- bare ruthenium(0001), reaction Al(iBu)3 → AlC4H9* + C4H9* + C4H9* (in which further bonds part too; Al(iBu)3 = triisobutylaluminium), 1.57 nm² cell, gas at 10 Pa: transition-state theory on rev-vdW-DF2//r²SCAN+rVV10 (remark: this method missed its lab check on sticking probabilities; an upper limit; no saddle was found; other bonds change too) log10 of the site-normalised net rate (s⁻¹) at 150 °C, parallel reactions not considered 4.3, log10 of the site-normalised net rate (s⁻¹) at 250 °C, parallel reactions not considered 4.2, log10 of the site-normalised net rate (s⁻¹) at 350 °C, parallel reactions not considered 4.2, log10 of the site-normalised net rate (s⁻¹) at 450 °C, parallel reactions not considered 4.1